A surface Ti atom (bonded to 5 N, and to N of the adsorbate; 0.1 Å below the adsorbate-free surface's top heavy atom; one of 2 alike) beside intact adsorbed SiMe2(NMe2)2 on bare (100) face of TiN (surface coverage 0.86 nm⁻²) was studied in r²SCAN on r²SCAN+rVV10 geometries, where its Bader charge on Ti in the ground state equals 1.85 e.